DFT results

compound & functional & remark & thermochemical threshold energy at 0 K [eV] \\
\hline
the gas-phase dissociative ionization e⁻ + PF3 → PF2⁺ + F + 2 e⁻ & r2SCAN-D4//ωB97X-D3(BJ) & not checked against measurements & 14.55 \\